Calculated properties

Calculations on Cu2AlS3 (Cc) with r2SCAN+rVV10 (remark: without scattering by electrons; metallic, and in good metals electrons carry most of the heat; the lattice part leaves out scattering by electrons, so may be too high) yield a κ_ph,a (300 K, r2SCAN BTE) of 11.62 W/mK, a r2SCAN lattice thermal conductivity κ_L in the b direction at 300 K from the phonon Boltzmann equation of 10.34 W/mK, a κ_ph ∥ c (300 K, BTE, r2SCAN) of 11.98 W/mK, a directionally averaged lattice thermal conductivity κ_l at 300 K for a monoisotopic composition (Peierls–Boltzmann equation, r2SCAN) of 11.30 W/mK and a max. principal κ_L (300 K, BTE, r2SCAN) of 12.15 W/mK.
With r2SCAN meta-GGA, we obtain for ScAlCO (R3̄m) (temperature: 300, carriers: holes, doping: 19) an effective polar phonon frequency in energy units of 71 meV and a longitudinal elastic modulus (AMSET input) of 358 GPa.